* Ta(CO)3 adsorbed on N-terminated ε-TaN(10-11): rev-vdW-DF2 shortest Ta–N bond length between adsorbate and surface 2.04 Å, shortest Ta(adsorbate)–Ta(surface) bond length 2.83 Å, shortest C–Ta bond length between adsorbate and surface 2.21 Å, shortest O–Ta bond length between adsorbate and surface 2.08 Å, maximum Ta–C bond distance in the adsorbate 2.24 Å, maximum C–O bond distance in the adsorbate 1.34 Å